DFT results

formula	system	method	remark	ΔS of reaction at 1 bar and 298 K [J/(mol K)]	change in zero-point energy on reaction [kJ/mol]
vapor-phase oxidative addition (OA) step Pt(PF<sub>3</sub>)<sub>3</sub> + H<sub>2</sub> → PtH<sub>2</sub>(PF<sub>3</sub>)<sub>3</sub>	-	ωB97X-D3(BJ)	the path may end in a higher isomer of the product	-123.4	15.9
gas-phase silylation Rh(cod)Cp + SiH4 → Rh(SiH3)(cod) + CpH	cod: 1,5-cyclooctadiene	ωB97X-D3(BJ)	-	50.4	2.5